optB86b-vdW on r2SCAN geometries run on orthorhombic TiSi (Pnma), scandium incorporated on the silicon sublattice (Sc_Si), element-rich limits at μi = μi(pure element) or where a vacancy formation energy reaches zero, other compounds neglected (remark: not checked against measurements) finished: Sc impurity formation energy in the Ti-rich limit, referenced to bulk Sc = 1.76 eV, Sc impurity formation energy in the Si-rich limit, referenced to bulk Sc = 3.31 eV
PBEsol on HSE06 geometries run on wurtzite GaN, beryllium–indium complex (Be_Ga–In_Ga), charge 0, spin 1/2, about C1 symmetry, nucleus: Ga with 4 N at 1.93 to 1.95 Å, 1.94 Å from the atom with the most spin (remark: the isotropic part lacks core polarization) finished: gallium-69 contact hyperfine constant = -71.6 MHz, axial hyperfine coupling constant b of ⁶⁹Ga (with A∥ = a + 2b) = -1.38 MHz